Simulation summary

ordered ZrS₀.₅Te₀.₂₅Se₁.₂₅ in P1, #1 by TASK => me* 0.49 mₑ
KHCl2 in R-3m by mBJ => me* 1.39 mₑ
Ca₄Ga₆O₁₃ in I-43m, #217 by TM => me* 0.40 mₑ
ScZnAsO in R-3m, #166 by r2SCAN+D3(BJ) => me* 0.99 mₑ